First-principles data

When the La_Yb defect in NaCl-type ytterbium monoarsenide (1 out of 16) is calculated with SOGGA, the DOS within ~0.4 eV of E_F is 0.122 states/eV per atom.

We ran BEEF-vdW on the Heᵢ (q = 0) defect in tetragonal La₈SiBi₅ in I-4 (28-atom supercell) and found that its DOS within ~0.4 eV of E_F is 0.936 states/eV per atom.

We ran DFT (PBEsol) on AuCuInSn3 in P3m1 and found that its DOS within ~0.4 eV of E_F is 0.392 states/eV per atom.

When the Pd_Sc (q = 0) defect in trigonal Sc₃Pd₂Al₃Si in P31m (54-atom supercell) is calculated with r2SCAN meta-GGA, the DOS within ~0.4 eV of E_F is 0.415 states/eV per atom.

When the Zn_Pt defect in monoclinic ScRh₂PtB in P2/m (1 out of 6) is calculated with DFT (PBEsol), the DOS within ~0.4 eV of E_F is 0.247 states/eV per atom.

When 1T-niobium(IV) sulfide is calculated with rev-vdW-DF2, the DOS within ~0.4 eV of E_F is 0.530 states/eV per atom.

When the Hg_In defect (site 2 of 2) in tetragonal Mg₁₂PtIn₃ in P4/mmm (1 out of 6) is calculated with rMS-RPBEl, the DOS within ~0.4 eV of E_F is 0.405 states/eV per atom.

We ran r2SCAN meta-GGA on a neutral Bi vacancy in La2AgBi in P4/mmm (32-atom cell) and found that its DOS within ~0.4 eV of E_F is 0.939 states/eV per atom.